Computed values

Compound	Space group	Theory	Result
Bi$_2$MgFeO$_6$	No. 146	r2SCAN+U	electrons per atom (filled shells, O 2p) 5.1; band centre from the valence band top (filled shells, O 2p) -2.86 eV
Sr$_3$Sn$_5$	No. 63	r2SCAN meta-GGA	electrons per atom (filled shells, Sn 5s) 1.6; band centre from the Fermi level (filled shells, Sn 5s) -7.07 eV; electrons per atom (filled shells, Sn 5p) 3.1; band centre from the Fermi level (filled shells, Sn 5p) -2.36 eV
Y(NH3)(BH4)3	Cmc21	r2SCAN+rVV10	electrons per atom (filled shells, B 2p) 2.7; band centre from the valence band top (filled shells, B 2p) -1.23 eV
FeCl2F	Pnna	r2SCAN+U	electrons per atom (filled shells, Fe 3d) 5.7; band centre from the valence band top (filled shells, Fe 3d) -6.16 eV; electrons per atom (filled shells, Cl 3p) 5.5; band centre from the valence band top (filled shells, Cl 3p) -1.87 eV; electrons per atom (filled shells, F 2p) 5.7; band centre from the valence band top (filled shells, F 2p) -3.89 eV
MgAg$_5$Ga	No. 123	r2SCAN meta-GGA	electrons per atom (filled shells, Ag 4d) 9.8; band centre from the Fermi level (filled shells, Ag 4d) -5.17 eV; electrons per atom (filled shells, Ga 4s) 1.5; band centre from the Fermi level (filled shells, Ga 4s) -6.77 eV; electrons per atom (filled shells, Ga 4p) 2.8; band centre from the Fermi level (filled shells, Ga 4p) -3.15 eV
RhPdGa2	P4/mmm	r2SCAN meta-GGA	electrons per atom (filled shells, Ga 4p) 2.1; band centre from the Fermi level (filled shells, Ga 4p) -4.78 eV
Ba$_5$Cr$_5$O$_{14}$	No. 12	r2SCAN+U	electrons per atom (filled shells, Ba 5p) 5.9; band centre from the valence band top (filled shells, Ba 5p) -11.92 eV; electrons per atom (filled shells, Cr 3d) 4.0; band centre from the valence band top (filled shells, Cr 3d) -3.39 eV; electrons per atom (filled shells, O 2p) 5.1; band centre from the valence band top (filled shells, O 2p) -3.57 eV
C$_8$H$_7$IO$_2$Ru	No. 2	r2SCAN+rVV10	electrons per atom (filled shells, O 2p) 4.4; band centre from the valence band top (filled shells, O 2p) -6.50 eV; electrons per atom (filled shells, I 5p) 5.4; band centre from the valence band top (filled shells, I 5p) -1.09 eV
Cs$_3$MoReO$_8$	No. 160	r2SCAN meta-GGA	electrons per atom (filled shells, O 2p) 4.8; band centre from the valence band top (filled shells, O 2p) -2.02 eV
SbKrF$_7$	No. 14	r2SCAN+rVV10	electrons per atom (filled shells, Sb 5s) 0.6; band centre from the valence band top (filled shells, Sb 5s) -6.65 eV; electrons per atom (filled shells, Sb 5p) 0.8; band centre from the valence band top (filled shells, Sb 5p) -3.39 eV; electrons per atom (filled shells, Kr 4p) 4.8; band centre from the valence band top (filled shells, Kr 4p) -2.97 eV
Sr$_2$CeMnO$_6$	No. 14	r2SCAN+U	electrons per atom (filled shells, O 2p) 5.0; band centre from the valence band top (filled shells, O 2p) -1.67 eV
TiNb2Te2Se4	Cm	r2SCAN+rVV10	electrons per atom (filled shells, Ti 3d) 2.9; band centre from the Fermi level (filled shells, Ti 3d) -1.81 eV; electrons per atom (filled shells, Nb 4d) 4.0; electrons per atom (filled shells, Te 5s) 1.8; band centre from the Fermi level (filled shells, Te 5s) -10.99 eV; electrons per atom (filled shells, Te 5p) 4.3